Calculated properties

With DFT (r2SCAN), we obtain for Zn at the Σ3 (112)[1-10] symmetric tilt grain boundary of bcc W (solute concentration at the boundary of 1 atom/0.74 nm²) (remark: not checked against measurements) an E_seg^FS (substitutional site in bulk W → as-cleaved surface site, negative = bound) of -1.67 eV.